Al2GaCu5(100) slab [I4/mmm], 10.5 Å thick film by HSE06 => N(E) within ~0.2 eV of EF 0.224 states/eV per atom
Zr3O, (11-20) film, about 11 Å thick, with Hf for the outermost Zr by HSE06 => N(E) within ~0.2 eV of EF 0.456 states/eV per atom
Au2Pd(10-11) slab [R-3m], 6.1 Å thick film by r2SCAN => N(E) within ~0.2 eV of EF 0.517 states/eV per atom
Co2Sr3O4Cl2(101) slab [I4/mmm], 7.6 Å thick film by PBEsol => N(E) within ~0.2 eV of EF 0.391 states/eV per atom, largest local magnetic moment (spin contribution) 2.147 μ_B
Zn2CuTi3(110) slab [P4/mmm], 7.8 Å thick film by HSE03 => N(E) within ~0.2 eV of EF 1.022 states/eV per atom
Cu2BaP2(100) slab [I4/mmm], 7.9 Å thick film by HSE06 (remark: doubtful) => N(E) within ~0.2 eV of EF 0.355 states/eV per atom
MoNb7(100) slab [I4/mmm], 4.6 Å thick film by r2SCAN+D3(BJ)-ATM => N(E) within ~0.2 eV of EF 1.262 states/eV per atom
W6NbTa(100) slab [Imm2], 7.9 Å thick film by r2SCAN => N(E) within ~0.2 eV of EF 0.894 states/eV per atom
TiTaSb [I4/mmm], (001) surface, 7.1 Å film by HSE06 => N(E) within ~0.2 eV of EF 0.444 states/eV per atom
NbHfVC3(11-20) slab [P3m1], 4.7 Å thick film by r2SCAN => N(E) within ~0.2 eV of EF 0.417 states/eV per atom
HfZr2Se2Te4 [Cm] by HSE03 => N(E) within ~0.2 eV of EF 0.095 states/eV per atom
Y2CoAl4Ge2 [I4/mmm], (001) surface, 9.7 Å film by HSE06 => N(E) within ~0.2 eV of EF 0.466 states/eV per atom
CuTi4Si4(010) slab [C2/m], 5.4 Å thick film by PBEsol => N(E) within ~0.2 eV of EF 1.044 states/eV per atom
Pd2Nb(010) slab [Immm], 5.9 Å thick film by PBEsol => N(E) within ~0.2 eV of EF 1.344 states/eV per atom
Au5Y4La, (110) thin film, approximately 10 Å thick, with Ni on the outermost Au sites by r2SCAN (remark: doubtful) => N(E) within ~0.2 eV of EF 0.629 states/eV per atom
Hf5Ga [Cmmm], (010) surface, 19.6 Å film by SCAN+rVV10 => N(E) within ~0.2 eV of EF 1.289 states/eV per atom